Calculated properties

Crystal; Functional; Remark; Result
amorphous Al56Hf44 oxynitride with 45% N; r2SCAN+rVV10; a learned potential made the glass; "harmonic heat capacity at 500 K 0.448 kJ/(kg K); harmonic heat capacity at 600 K 0.468 kJ/(kg K)"
amorphous Zr65Ti22Ta13 oxide; r2SCAN+rVV10; a learned potential made the glass; "harmonic heat capacity at 500 K 0.540 kJ/(kg K); harmonic heat capacity at 600 K 0.559 kJ/(kg K)"
26.6Ta₂O₅-35.1HfO₂-35.1ZrO₂-3.2Al₂O₃ glass (mol%); r2SCAN+rVV10; a learned potential made the glass; "harmonic heat capacity at 500 K 0.383 kJ/(kg K); harmonic heat capacity at 600 K 0.397 kJ/(kg K)"
Ni₄₀Pd₄₀P₂₀ glass; r2SCAN meta-GGA; a learned potential made the glass; "harmonic heat capacity at 100 K 0.205 kJ/(kg K); harmonic heat capacity at 150 K 0.261 kJ/(kg K); harmonic heat capacity at 200 K 0.291 kJ/(kg K); harmonic heat capacity at 250 K 0.308 kJ/(kg K); harmonic heat capacity at 300 K 0.318 kJ/(kg K); harmonic heat capacity at 400 K 0.329 kJ/(kg K)"
amorphous Si60H27N13 at 1.966 g/cm³; r2SCAN+rVV10; a learned potential made the glass; "harmonic heat capacity at 100 K 0.307 kJ/(kg K); harmonic heat capacity at 150 K 0.486 kJ/(kg K); harmonic heat capacity at 200 K 0.633 kJ/(kg K); harmonic heat capacity at 250 K 0.747 kJ/(kg K); harmonic heat capacity at 300 K 0.835 kJ/(kg K); harmonic heat capacity at 400 K 0.957 kJ/(kg K)"
W₆₅Si₂₉Al₆ glass; r2SCAN meta-GGA; "a learned potential made the glass; some cells are partly ordered"; "harmonic heat capacity at 500 K 0.186 kJ/(kg K); harmonic heat capacity at 600 K 0.188 kJ/(kg K)"
25Al₂O₃-38.7MgO-36.2SiO₂ glass (mol%); r2SCAN+rVV10; a learned potential made the glass; "harmonic heat capacity at 100 K 0.257 kJ/(kg K); harmonic heat capacity at 150 K 0.433 kJ/(kg K); harmonic heat capacity at 200 K 0.582 kJ/(kg K); harmonic heat capacity at 250 K 0.702 kJ/(kg K); harmonic heat capacity at 300 K 0.799 kJ/(kg K); harmonic heat capacity at 400 K 0.935 kJ/(kg K)"
60HfO₂-33ZrO₂-7SrO glass (mol%); r2SCAN+rVV10; a learned potential made the glass; "harmonic heat capacity at 500 K 0.376 kJ/(kg K); harmonic heat capacity at 600 K 0.388 kJ/(kg K)"
87ZrO₂·13HfO₂ glass; r2SCAN+rVV10; a learned potential made the glass; "harmonic heat capacity at 500 K 0.498 kJ/(kg K); harmonic heat capacity at 600 K 0.514 kJ/(kg K)"
C₇₈H₂₂ glass (2.332 g/cm3); r2SCAN+rVV10; a learned potential made the glass; "harmonic heat capacity at 500 K 1.41 kJ/(kg K); harmonic heat capacity at 600 K 1.62 kJ/(kg K)"
a-Si-B-O-N (cation ratio Si:B = 60:40, N/(N+O) = 0.46); r2SCAN+rVV10; a learned potential made the glass; "harmonic heat capacity at 100 K 0.231 kJ/(kg K); harmonic heat capacity at 150 K 0.387 kJ/(kg K); harmonic heat capacity at 200 K 0.528 kJ/(kg K); harmonic heat capacity at 250 K 0.653 kJ/(kg K); harmonic heat capacity at 300 K 0.761 kJ/(kg K); harmonic heat capacity at 400 K 0.932 kJ/(kg K)"
60Ta₂O₅-40TiO₂ glass (mol%); r2SCAN+rVV10; a learned potential made the glass; "harmonic heat capacity at 500 K 0.398 kJ/(kg K); harmonic heat capacity at 600 K 0.413 kJ/(kg K)"
Si₇₄C₁₃N₁₃ glass (2.398 g/cm3); r2SCAN+rVV10; a learned potential made the glass; "harmonic heat capacity at 500 K 0.899 kJ/(kg K); harmonic heat capacity at 600 K 0.935 kJ/(kg K)"
W₇₉Ta₂₁ glass; r2SCAN meta-GGA; "a learned potential made the glass; some cells are partly ordered"; "harmonic heat capacity at 500 K 0.134 kJ/(kg K); harmonic heat capacity at 600 K 0.135 kJ/(kg K)"
Si₄₁.₅N₅₃.₅H₅ glass (2.8 g/cm3); r2SCAN+rVV10; a learned potential made the glass; "harmonic heat capacity at 500 K 0.995 kJ/(kg K); harmonic heat capacity at 600 K 1.07 kJ/(kg K)"
amorphous Al68La32 oxide; r2SCAN+rVV10; a learned potential made the glass; "harmonic heat capacity at 100 K 0.197 kJ/(kg K); harmonic heat capacity at 150 K 0.302 kJ/(kg K); harmonic heat capacity at 200 K 0.387 kJ/(kg K); harmonic heat capacity at 250 K 0.455 kJ/(kg K); harmonic heat capacity at 300 K 0.507 kJ/(kg K); harmonic heat capacity at 400 K 0.578 kJ/(kg K)"
80.2ZrO₂-19.8Ta₂O₅ glass (mol%); r2SCAN+rVV10; a learned potential made the glass; "harmonic heat capacity at 500 K 0.451 kJ/(kg K); harmonic heat capacity at 600 K 0.467 kJ/(kg K)"
Si₉₅C₅ glass (2.349 g/cm3); r2SCAN+rVV10; a learned potential made the glass; "harmonic heat capacity at 100 K 0.290 kJ/(kg K); harmonic heat capacity at 150 K 0.456 kJ/(kg K); harmonic heat capacity at 200 K 0.581 kJ/(kg K); harmonic heat capacity at 250 K 0.667 kJ/(kg K); harmonic heat capacity at 300 K 0.726 kJ/(kg K); harmonic heat capacity at 400 K 0.797 kJ/(kg K)"
amorphous Co81P19; r2SCAN meta-GGA; "a learned potential made the glass; some cells are partly ordered"; "harmonic heat capacity at 500 K 0.448 kJ/(kg K); harmonic heat capacity at 600 K 0.453 kJ/(kg K)"
amorphous La60Hf40 oxide; r2SCAN+rVV10; a learned potential made the glass; "harmonic heat capacity at 500 K 0.341 kJ/(kg K); harmonic heat capacity at 600 K 0.350 kJ/(kg K)"
Ge₂₀Te₃₀S₂₅Se₂₅ glass; r2SCAN+rVV10; a learned potential made the glass; "harmonic heat capacity at 100 K 0.206 kJ/(kg K); harmonic heat capacity at 150 K 0.246 kJ/(kg K); harmonic heat capacity at 200 K 0.268 kJ/(kg K); harmonic heat capacity at 250 K 0.281 kJ/(kg K); harmonic heat capacity at 300 K 0.289 kJ/(kg K); harmonic heat capacity at 400 K 0.297 kJ/(kg K)"
amorphous N38H30B17Si15 at 2.367 g/cm³; r2SCAN+rVV10; a learned potential made the glass; "harmonic heat capacity at 500 K 1.34 kJ/(kg K); harmonic heat capacity at 600 K 1.48 kJ/(kg K)"
As₈Se₉₂ glass; r2SCAN+rVV10; a learned potential made the glass; "harmonic heat capacity at 100 K 0.230 kJ/(kg K); harmonic heat capacity at 150 K 0.268 kJ/(kg K); harmonic heat capacity at 200 K 0.287 kJ/(kg K); harmonic heat capacity at 250 K 0.297 kJ/(kg K); harmonic heat capacity at 300 K 0.303 kJ/(kg K); harmonic heat capacity at 400 K 0.309 kJ/(kg K)"
64.4SnO₂-13Ga₂O₃-22.6GeO₂ glass (mol%); r2SCAN+rVV10; a learned potential made the glass; "harmonic heat capacity at 500 K 0.494 kJ/(kg K); harmonic heat capacity at 600 K 0.512 kJ/(kg K)"
amorphous Si69H20N11 at 2.355 g/cm³; r2SCAN+rVV10; a learned potential made the glass; "harmonic heat capacity at 500 K 0.959 kJ/(kg K); harmonic heat capacity at 600 K 1.00 kJ/(kg K)"
amorphous Co34Fe29B24Ta13; r2SCAN meta-GGA; a learned potential made the glass; "harmonic heat capacity at 500 K 0.375 kJ/(kg K); harmonic heat capacity at 600 K 0.382 kJ/(kg K)"
amorphous La40Sr35Zr17Hf8 oxide; r2SCAN+rVV10; a learned potential made the glass; "harmonic heat capacity at 500 K 0.410 kJ/(kg K); harmonic heat capacity at 600 K 0.418 kJ/(kg K)"
42.3Al₂O₃-46.2TiO₂-11.5Y₂O₃ glass (mol%); r2SCAN+rVV10; a learned potential made the glass; "harmonic heat capacity at 500 K 0.823 kJ/(kg K); harmonic heat capacity at 600 K 0.860 kJ/(kg K)"
Co₇₅B₂₀Ta₅ glass; r2SCAN meta-GGA; a learned potential made the glass; "harmonic heat capacity at 100 K 0.204 kJ/(kg K); harmonic heat capacity at 150 K 0.287 kJ/(kg K); harmonic heat capacity at 200 K 0.337 kJ/(kg K); harmonic heat capacity at 250 K 0.368 kJ/(kg K); harmonic heat capacity at 300 K 0.389 kJ/(kg K); harmonic heat capacity at 400 K 0.412 kJ/(kg K)"
Si₀.₆₆Zr₀.₂₂Al₀.₁₂O₀.₄₉₆N₀.₉₆₃ glass; r2SCAN+rVV10; a learned potential made the glass; "harmonic heat capacity at 500 K 0.777 kJ/(kg K); harmonic heat capacity at 600 K 0.826 kJ/(kg K)"
amorphous Si70Sr30 oxynitride with 18% N; r2SCAN+rVV10; a learned potential made the glass; "harmonic heat capacity at 100 K 0.235 kJ/(kg K); harmonic heat capacity at 150 K 0.350 kJ/(kg K); harmonic heat capacity at 200 K 0.443 kJ/(kg K); harmonic heat capacity at 250 K 0.520 kJ/(kg K); harmonic heat capacity at 300 K 0.583 kJ/(kg K); harmonic heat capacity at 400 K 0.677 kJ/(kg K)"
61HfO₂-39BaO glass (mol%); r2SCAN+rVV10; a learned potential made the glass; "harmonic heat capacity at 500 K 0.316 kJ/(kg K); harmonic heat capacity at 600 K 0.325 kJ/(kg K)"